Calculated properties

Q: What does PET-OMat-S (machine-learned potential) give for VTaN$_{2}$ in P-6?
A: The lowest zone-centre optic mode frequency (negative when imaginary) is 147.7 1/cm.

Task: estimate the DFT-r2SCAN result for Sc4GeAlC2 in P-6m2 (+3% uniaxial strain along [0001], other dimensions held).
Answer: density of states N(E) averaged over approximately E$_{F}$ ± 0.2 eV 0.335 states/eV per atom